{"compound": "fluorinated (-111) surface of monoclinic HfO2 with 18.3 F atoms per nm²", "system": "top Hf atom (originally bonded to 6 F; already out on the surface, 6.3 Å from its lattice site) carrying 2 CO, in a rebuilt form of the surface, 1.31 nm² cell", "method": "r2SCAN+rVV10", "remark": "the surface has many rebuilt forms, and lower ones may exist; the surface is metastable, as it has a lower form", "Bader charge of the Hf atom [e]": 2.83, "Q_Bader(ligands, total) [e]": 0.14, "outward relaxation of the Hf atom [Å]": -0.12, "minimum bond length of the Hf atom to the surface [Å]": 2.05, "no. of Hf-surface bonds left": 3}